First-principles data

GGA-PBEsol gives a sheet of H2ZnO2 (+1% biaxial strain in its plane) (remark: without LO-TO splitting) a highest optical phonon frequency at Γ of 3778 cm⁻¹.

PET-OMAD-S (machine-learned potential) gives Ba₂LaNbO₆ (space group C2/m, monoclinic) ((001) plane strained biaxially by -1.2%) (remark: without LO-TO splitting) a highest optical phonon frequency at Γ of 729 cm⁻¹.

GGA-PBE gives MgCdS2 (space group P4/mmm) (remark: without LO-TO splitting) a highest optical phonon frequency at Γ of 262 cm⁻¹.

GGA-PBEsol predicts that Ni₂AgSn (space group Fm-3m, cubic) (remark: without LO-TO splitting) has a highest optical phonon frequency at Γ of 210 cm⁻¹.

PET-OMat-S+D3(BJ) (machine-learned potential) predicts that MgGeN₂ (space group P3m1, trigonal) (remark: without LO-TO splitting) has a highest optical phonon frequency at Γ of 804 cm⁻¹.

PET-OMAD-S (machine-learned potential) gives W2MoSi6 (space group C222) (-3% biaxial strain in the (010) plane, other dimensions held) (remark: without LO-TO splitting) a highest optical phonon frequency at Γ of 466 cm⁻¹.

PET-OMAD-S (machine-learned potential) predicts that Hf₂TiMoN₄ (space group P4mm, tetragonal) (remark: without LO-TO splitting) has a highest optical phonon frequency at Γ of 629 cm⁻¹.

GGA-PBEsol gives LiScS₂ (space group R-3m, rhombohedral) ((0001) plane strained biaxially by -3%) (remark: without LO-TO splitting) a highest optical phonon frequency at Γ of 386 cm⁻¹.